Computed values

Se_Si defect coordinated to 2 Mo and 3 Si at site 2 in plane 1 of Si/a-Mo₀.₃₃Si₀.₆₇ junction sample 1
functional: r2SCAN
volume added by the dopant: 10.9 Å³
energy left once the dopant is taken out: -0.019 eV
volume change left once the dopant is taken out, in size: 2.1 Å³

P for Si in the film (site 1, with 2 Ti and 2 Si as neighbours) at a contact of amorphous Ti0.50Si0.50 on Si, wide sample 9
functional: r2SCAN
volume added by the dopant: -2.25 Å³
energy left once the dopant is taken out: 0.0030 eV
volume change left once the dopant is taken out, in size: 1.2 Å³

B_Si defect coordinated to 3 Ti and 3 Si at site 1 in plane 1 of Si/a-Ti₀.₅₀Si₀.₅₀ junction sample 11
functional: r2SCAN
volume added by the dopant: -21.3 Å³
energy left once the dopant is taken out: 0.00060 eV
volume change left once the dopant is taken out, in size: 0.025 Å³

substitutional arsenic dopant at the a-Ti₀.₅₀(Si,Ge)0.50-on-Si₀.₅Ge₀.₅ contact (wide sample 4, atomic layer 5, Si site 1, neighbouring atoms: 3 Ge and 1 Si)
functional: r2SCAN
volume added by the dopant: 3.54 Å³
energy left once the dopant is taken out: 0.00024 eV
volume change left once the dopant is taken out, in size: 0.30 Å³

phosphorus dopant replacing silicon at site 1 of atomic plane 2 (coordinated by 4 Si) at the interface between silicon and amorphous Co₀.₅₀Si₀.₅₀, sample 2
functional: r2SCAN
volume added by the dopant: -1.45 Å³
energy left once the dopant is taken out: -5e-05 eV
volume change left once the dopant is taken out, in size: 0.23 Å³

Se in a void of the film (site 2, with 2 Ti and 6 Si as neighbours) at a contact of amorphous Ti0.50Si0.50 on Si, sample 1
functional: r2SCAN
volume added by the dopant: 13.1 Å³
energy left once the dopant is taken out: 0.00080 eV
volume change left once the dopant is taken out, in size: 0.25 Å³

In substituting for Si in the film (site 10, 5 Ti and 3 Si neighbors) of the amorphous Ti₀.₅₀Si₀.₅₀/Si contact (wide sample 6)
functional: r2SCAN
volume added by the dopant: 4.77 Å³
energy left once the dopant is taken out: 0.0011 eV
volume change left once the dopant is taken out, in size: 0.031 Å³

selenium dopant replacing silicon at site 3 of plane 2, next to 1 Ti, 2 Ge and 2 Si atoms, at the interface between Si₀.₅Ge₀.₅ and amorphous Ti₀.₆₂(Si,Ge)0.38 (sample 2)
functional: r2SCAN
volume added by the dopant: 11.0 Å³
energy left once the dopant is taken out: 0.00083 eV
volume change left once the dopant is taken out, in size: 0.49 Å³